Crystal, Symmetry, Functional, Result
monoclinic Na1 Np2 O8 Pa1, "C2, #5", r2SCAN meta-GGA, valence band effective density of states Nv at room temperature 3.9e+20 per cm³; spacing between the uppermost valence band and the next one of like spin 0.23 eV; splitting between the highest spin-up and highest spin-down valence states 0.06 eV
BaSr5As4, C2/m, r2SCAN+rVV10, electric field gradient Vzz at Ba 16.5 ×10²¹ V/m²; asymmetry parameter of the electric field gradient at Ba 0.37; Ba quadrupolar coupling magnitude 94.4 MHz; highest Ba NQR frequency 48.3 MHz
monoclinic Al2 Ca1 O6 Si1, "P2/c, #13", r2SCAN meta-GGA, V/N 11 A^3/atom
monoclinic C14H18N4, "Pc, #7", r2SCAN+rVV10, V/N 8 A^3/atom
monoclinic C16H12N6O2, "P21/c, #14", r2SCAN+rVV10, first-neighbor distance r(C–H) 1.08 Å; first-neighbor distance r(C–N) 1.30 Å; first-neighbor distance r(C–O) 1.34 Å; nearest-neighbour C–C distance 1.38 Å
C15H13N5O2, Pc, r2SCAN+rVV10, calculated VBM–CBM gap 2.8 eV
tetragonal Al2 Nb1 Ta2, "P4/mbm, #127", r2SCAN meta-GGA, 400–700 nm absorption cross section per volume of a sphere in water in the small-particle limit 12 μm²/μm³; 700–1350 nm absorption cross section per volume of a sphere in water in the small-particle limit 5.5 μm²/μm³
FrSb2S4, P-1, r2SCAN+rVV10, electric field gradient Vzz at Fr -11.6 ×10²¹ V/m²; asymmetry parameter of the electric field gradient at Fr 0.16